DFT results

Formula & Space group & Case & experimental value & Theory & Remark & Work function [eV] \\
\hline
SrB6 & Pm-3m & (110) surface, 11.8 Å film & SrB6 (Pm-3m): work function 2.7 eV (effective Richardson value, thermionic emission) & PBEsol+D3(BJ) & - & 4.83 \\
In2IrO6 & Pnnm & (001) slab, 17.4 Å slab & - & DFT (LDA) & - & 5.26 \\
Ga3RhSc4 & P4/mmm & (110) slab, 11.6 Å slab & - & r2SCAN+SOC & - & 3.99 \\
Au3Ag2In & P2/m & (001) surface, 6.4 Å film & - & DFT (r2SCAN) & doubtful: the k-mesh, or the interpolation on it, may be too coarse & 4.53 \\
AlCu4Ti2W & P21/m & (001) slab, 11.3 Å slab & - & DFT-PBEsol & - & 3.66 \\
As5Cu6Sr2 & I4/mmm & (101) slab, 4.1 Å slab & - & r2SCAN+rVV10+SOC & - & 3.75 \\
YZrBi & I4/mmm & (100) surface, 6.4 Å film & - & DFT (r2SCAN) & - & 3.46 \\
Al2Ca3Ga4 & C2/m & (010) slab, 4.4 Å slab & - & HSEsol & - & 2.67 \\
Hf5Ru4Zn & P4/mmm & (110) surface, 9.1 Å film & - & DFT (r2SCAN) & - & 4.40 \\
In5Rh2Zn & P42/m & (001) slab, 3.6 Å slab & - & HSE03 & - & 3.91 \\
PdRu3Si3Zr2 & Amm2 & (010) slab, 10.9 Å slab & - & HSE12s & - & 3.73 \\
Ag4Mg2Sr & - & thin (100)-oriented layer, ~11 Å thick, indexed on the ordered crystal's axes, outermost Ag replaced by Pd & - & DFT (r2SCAN) & - & 3.99 \\
HfAgCuIn & - & (110) film, about 14 Å thick & - & DFT-PBEsol & - & 4.41 \\
V4Pd & Fmmm & (010) surface, 6.4 Å film & - & hybrid DFT (HSE06) & - & 4.99 \\
Ti3W & Cmcm & (001) slab, 8.8 Å slab & - & hybrid DFT (HSE06) & - & 4.31 \\
Ba3Ga4Si2 & C2/m & (110) slab, 4.0 Å slab & - & DFT-PBEsol & - & 2.81 \\
ordered W0.5Mo0.5Ge2 & - & thin (110)-oriented layer, ca. 9 Å thick & - & hybrid DFT (HSE06) & - & 4.32 \\
Eu2O2S & P-3m1 & (11-20) slab, 3.8 Å slab & - & PBEsol+SOC & - & 4.39 \\
Mg4SnSb & P4/mmm & (101) surface, 3.9 Å film & - & DFT-PBEsol & - & 2.96 \\
AuCuHfTi & P4mm & (110) slab, 4.6 Å slab & - & DFT (LDA) & - & 4.12 \\
Pb3Yb & - & thin (111)-oriented layer, approx. thickness 8 Å, Pd instead of the outermost Pb & - & HISS & - & 3.44 \\
SrIr2CuGa4 & R-3m & (11-20) surface, 8.5 Å film & - & DFT-PBEsol & - & 4.11 \\
Al4Co2Ru3Ta & Amm2 & (010) slab, 6.3 Å slab & - & hybrid DFT (HSE06) & doubtful & 4.61 \\
Mn5Co & P-62m & (10-10) surface, 3.7 Å film & - & DFT-PBEsol & doubtful & 4.11 \\
Ru2AgCu3 & Amm2 & (110) surface, 4.4 Å film & - & MS1 & - & 4.74 \\
Hf2Se6Ta & R-3 & nanosheet, 2-layer slab & - & HSE06+D3(BJ) & - & 4.94 \\
Hf3S4Se4V & Pm & nanosheet, 2-layer slab & - & rVV10 & - & 5.84 \\
LaMnP2Ru & I-4m2 & (100) slab, 10.0 Å slab & - & DFT-PBEsol & - & 4.01 \\
ordered Hf0.5Zr0.5Sb0.5As0.5 & P-3m1 & (11-20) slab, 9.7 Å slab & - & DFT (r2SCAN) & - & 4.00 \\
Al5AuPtSr & Imm2 & (100) slab, 10.3 Å slab & - & DFT (r2SCAN) & - & 4.14 \\
Ag4Sc5Zn & P4/mmm & (110) slab, 7.2 Å slab & - & r2SCAN+D3(BJ) & - & 3.65 \\
RuPt5 & P4/mmm & (101) surface, 8.0 Å film & - & DFT (r2SCAN) & - & 5.36 \\